Simulation summary

## gaseous La(vinyl)Cl2
PBE0-D3(BJ) results
r(La-C) between the central atom and the ligand: 2.401 Å
r(La-Cl) between the central atom and the ligand: 2.595 Å
IAO atomic charge at the La center: 1.15 e
atoms-in-molecules (AIM) charge of the central La atom: 2.03 e

## gaseous LaPh3
PBE0-D3(BJ) results
r(La-C) between the central atom and the ligand: 2.440 Å
IAO atomic charge at the La center: 1.08 e
atoms-in-molecules (AIM) charge of the central La atom: 1.92 e